At the DFT-PBE level, Cd1 Mg1 O6 Ti2 in R3 (+2.4% uniaxial strain along [1-100]) shows a direction-averaged hole mass mh (harmonic mean) of 1.583 m₀, a total energy per atom referenced to zero strain of 3.926 meV/atom and an axial stress under uniaxial loading (tensile positive) of 4.745 GPa.
At the DFT (LDA) level, C3 Nb2 Ta1 in P-3m1 (+2.4% uniaxial strain along [0001]) shows a calculated energy band gap of 0.0 eV.
According to rVV10, Pb1 Se2 Zn1 in P3m1 has a softest optical mode frequency at q = 0 (negative if unstable) of 19.45 cm-1.
According to HSE06@PBE, BaAl2HfO6 in P4/mmm (at 2.5 GPa) has a calculated smallest direct gap of 4.363 eV.
According to DFT-PBE, Ge2 Hf1 Si2 Ti3 in Pm has an average volume per atom of 16 Å³ per atom.
At the DFT-PBE level, Ag1 Co1 O1 S1 in R3m shows an E_f of -0.3 eV/atom.
According to SevenNet-0 (machine-learned potential), α-silicon nitride (+3% shear strain between [11-20] and [0001]) has a total energy per atom referenced to zero strain of 3.448 meV/atom and a shear stress σs of 3.442 GPa.
According to DFT-PBE, cubic hafnium oxide has a unit cell dimension a of 5.096 Å, a mass per unit volume of 10.57 g/cm^3 and an average nearest-neighbor distance of 2.206 Å. Measurements on it find a = 5.125 Å (cubic) and a density of 10.43 g/cm³ (cubic).
According to PBE+D3, Bi1 S3 Sb1 in R3m has a softest optical mode frequency at q = 0 (negative if unstable) of 50.44 cm-1.
According to DFT-PBE, Co2 Pt1 Ru1 Si8 in Pmmm has an average DOS within approximately ±0.4 eV of the Fermi level of 0.335 states/eV per atom.
At the DFT-PBE level, ordered Ga0.8Al0.2N in I-4m2 (-1.5% biaxial strain in the (100) plane) shows an electron effective mass m* of 0.19 m₀.
At the DFT-PBEsol level, Rb2YAuCl6 in Fm-3m (remark: doubtful: it includes the strain energy of another functional's geometry) shows an E_f of -1.7 eV/atom.